According to DFT-PBEsol, HfZrSi2O8 (I-4) (uniaxially strained by -2% along [001]) (remark: doubtful) has a hole mass (harmonic mean over directions) of 1.403 m_e.